MACE-MPA-0 (machine-learned potential) gives Mg2CdO3 (Cc) an E_f of -2.20 eV/atom.
DFT (r2SCAN) gives NbFeIrAl (F-43m) an E_f of -0.53 eV/atom.
rev-vdW-DF2 predicts that CaYAuSn (F-43m) (remark: doubtful: it includes the strain energy of another functional's geometry) has an E_f of -0.78 eV/atom.
r²SCAN+D3(BJ) gives Zr4NbPd3 (P4/mmm) an E_f of -0.45 eV/atom.
PET-MAD-S 1.6 (machine-learned potential) gives TiIr2 (Cmmm) an E_f of -0.87 eV/atom.
hybrid DFT (HSE06) predicts that YCoSi (P4/nmm) (remark: doubtful: it includes the strain energy of another functional's geometry) has an E_f of -0.67 eV/atom.
r²SCAN+SOC gives La6In2Al (P-62m) an E_f of -0.41 eV/atom.
r²SCAN+D3(BJ)-ATM predicts that Sr2AgAl (P21/m) has an E_f of -0.21 eV/atom.
DFT (r2SCAN) predicts that Heusler Rh2CuSn has an E_f of -0.37 eV/atom.
PET-OMat-S (machine-learned potential) predicts that Co5Pt3Ge4 (Pm) has an E_f of -0.18 eV/atom.
r²SCAN+D3(BJ) gives a two-dimensional structure of Hf3Se2 (I4/mmm) (1 layer) an E_f of -1.00 eV/atom.
r²SCAN+SOC gives SrLaPd2As2 (Imm2) (remark: doubtful: it includes the strain energy of another functional's geometry) an E_f of -1.26 eV/atom.
DFT (PBEsol) predicts that BaIrS2 (Cmcm) has an E_f of -1.14 eV/atom.
rev-vdW-DF2 predicts that YGeS (I4/mmm) (remark: doubtful: it includes the strain energy of another functional's geometry) has an E_f of -1.51 eV/atom.
rev-vdW-DF2 gives Ni5SiSeS (Cmcm) an E_f of -0.45 eV/atom.
PET-OMAD-S (machine-learned potential) predicts that LaRuIn (P-62m) has an E_f of -0.33 eV/atom.
PET-OMat-S (machine-learned potential) gives Ca3RhSn3 (C2/m) an E_f of -0.66 eV/atom.
r²SCAN+rVV10 gives CaGe3S4 (Pm) an E_f of -0.84 eV/atom.
PET-OMat-S (machine-learned potential) gives Pd6Pt2ZnCd3 (I4mm) an E_f of -0.29 eV/atom.
DFT (r2SCAN) predicts that V9Te7Se (P1) (remark: doubtful: it includes the strain energy of another functional's geometry) has an E_f of -0.41 eV/atom.
SevenNet-0 (machine-learned potential) predicts that Ti6AlInO2 (Amm2) has an E_f of -1.18 eV/atom.
PET-MAD-S 1.6 (machine-learned potential) predicts that Hf6Zr2C4N (C2/m) has an E_f of -1.03 eV/atom.
r²SCAN+D3(BJ) gives WSeS (Cm) an E_f of -0.79 eV/atom.
hybrid DFT (HSE06) predicts that NbTe4 (P4/mcc) has an E_f of -0.39 eV/atom.